At the r2SCAN+rVV10//rev-vdW-DF2 level, the elementary step CHCHCHCHCH* + O* → CHCHCCHCH* + OH* on Mo(110) (remark: the same calculation in rev-vdW-DF2 missed its lab check) shows an activation barrier from the separately adsorbed reactants of 1.42 eV.
According to PBEsol, the band of the torsion of CH3 bonded to C (mixed with the Hf-N stretch of N bonded to two C and Hf; torsion of CH3 bonded to N; one mode per cell) at the reacting site after the step Si-H* + Hf(NEtMe)4 → Si-Hf(NEtMe)3* + HNEtMe on Si(111) slab with a single H atom adsorbed on every top-layer atom (1.2 nm² per periodic cell) (remark: not checked against measurements; the product may have lower forms; rough, from few k-points) has an infrared intensity (per cell, summed over both in-plane directions) of 7.1 km/mol.
According to r2SCAN, W$_{\mathrm{Si}}$ in sinoite (disilicon dinitride oxide) (remark: this charge state isn't settled) has a Bader charge of the W atom (defect charge -2) of 1.80 e and a Bader charge of the W atom (defect charge -3) of 1.57 e.
According to ωB97X-D3(BJ), gaseous CoCl⁺ (quartet, cation of: cobalt monochloride) has a Co-Cl distance of 2.043 Å.